ThPaPt₂P₂ in P6̄m2 by phonons alone in PBEsol, at 300 K => electron mean free path at 300 K 2.0 nm
Rh₂Sb in Fm3̄m by phonons alone in PBEsol, at 300 K => electron mean free path at 300 K 22.1 nm